Computed values

We ran r²SCAN on Sc11Ag4Al9 (Cmmm) and found that its ρλ along the worst axis is 44.0 ×10⁻¹⁶ Ω m².